AuO [C2/c], (001) surface plane, 7.7-Å-thick slab by mBEEF (remark: doubtful: it includes the strain energy of another functional's geometry) → surface energy 1.06 J/m²